Formula, Symmetry, Case, Functional, Remark, Thermal resistivity increment ΔW (300 K) [m K/kW]
β-Si3N4, P63/m, "As on N's site, 6h N site, neutral, As relaxed off the site, 1e20 defects/cm³, averaged over directions", HSE06 (partly with r2SCAN force constants) + T-matrix and Boltzmann transport, the same calculation in r2SCAN missed its lab check; may not be converged in the phonon mesh; this method makes the pure crystal's conductivity far too high, 8.8